DFT results

Compound; Space group; Case; Functional; Total spin population on the Hf atoms [electrons]; Total spin population on the O atoms [electrons]; Total spin population on the V atoms [electrons]
monoclinic hafnium(IV) oxide; P21/c; vanadium substitutional on Hf, charge state -1, total spin 1, approximate point group C1; PBEsol on HSE06 geometries; 0.04; 0.12; 1.83